DFT results

compound  space group  case  theory  result  expt.
L12 Fe3Pt  -  -  LDA  electronic density of states near the Fermi level (within about 0.4 eV) 1.581 states/eV per atom; spin polarization P close to the Fermi level -1.25 %; maximum site-projected spin moment 2.349 μB  ordered moment = 2.7 μB (Cu3Au type, for Fe, 4.2 K, atomically ordered)
In6Ga  C2/m  Cd substituting for In (next to 2 Ga and 10 In), 1 in 24  PBEsol  electronic density of states near the Fermi level (within about 0.4 eV) 0.406 states/eV per atom  -
As2Sc5Se2  #64  substitutional Lu impurity at the Sc site (LuSc) (next to 4 As and 2 Se), substituted fraction x = 1/20  HSE06  electronic density of states near the Fermi level (within about 0.4 eV) 0.569 states/eV per atom  -
Hf5Te4  I4/m  Sr substituting for Hf (13-fold site), 1 in 15  PBEsol  electronic density of states near the Fermi level (within about 0.4 eV) 0.613 states/eV per atom  -
corundum-type O3V2  #167  substitutional Zr impurity at the vanadium site (Zr(V)), substituted fraction x = 1/16  TASK  electronic density of states near the Fermi level (within about 0.4 eV) 0.557 states/eV per atom; spin polarization P close to the Fermi level 100 %; net spin magnetization integrated over the cell 31 μB; maximum site-projected spin moment 2.109 μB  -
Ca7Sr  #225  substitutional Zr impurity at the Sr site (ZrSr), substituted fraction x = 1/4  PBEsol  electronic density of states near the Fermi level (within about 0.4 eV) 1.298 states/eV per atom  -
BaSrIn2P2  Imma  -  PBEsol  electronic density of states near the Fermi level (within about 0.4 eV) 0.316 states/eV per atom; Hill shear modulus 21.77 GPa; VRH-averaged elastic modulus E 54.58 GPa; frequency of the highest optical mode at Γ in the computed cell 312.7 cm-1; enthalpy of mixing ΔH_mix from the P4/nmm end members SrInP and BaInP 10.39 meV per atom; VRH Poisson's ratio 0.253  -
Cu23Mg9ZnZr3  #157  -  HISS  electronic density of states near the Fermi level (within about 0.4 eV) 0.331 states/eV per atom  -